Calculated properties

formula & space group & case & theory & remark & lowest-lying phonon scattering resonance frequency, phase-shift derived, sharp or broad [THz] \\
\hline
4H-SiC & P63mc & Cl on C's site, 4H polytype, hexagonal (h) C site, charge +3 & HSE06 (partly with r²SCAN force constants) + T-matrix & not checked against measurements; the defect's scattering is probably a little low; a charged defect's resonance can depend on the cell's size; from a small supercell, whose images affect the defect strongly & 7.0 \\